{"compound": "Al4CuZn", "space_group": "I422", "system": "Ag substitutional on Cu (Ag_Cu), site fraction 1/4", "method": "GGA-PBEsol", "remark": "doubtful: it includes the strain energy of another functional's geometry", "substitution energy [eV]": 0.49}
{"compound": "BaO6SrTi2", "space_group": "Amm2", "system": "Zr substitutional on Ti (Zr_Ti), site fraction 1/6", "method": "GGA-PBEsol", "substitution energy [eV]": -0.49}
{"compound": "FeNiPt2", "space_group": "P4/mmm", "system": "Cu substitutional on Ni (Cu_Ni), site fraction 1/8", "method": "SevenNet-l3i5 (machine-learned potential)", "remark": "not the ground state", "substitution energy [eV]": 0.07}
{"compound": "MnP-type NiSi", "space_group": "Pnma", "system": "Sn substitutional on Si (Sn_Si), site fraction 1/16", "method": "DFT-LDA", "remark": "doubtful: it includes the strain energy of another functional's geometry", "substitution energy [eV]": 1.34}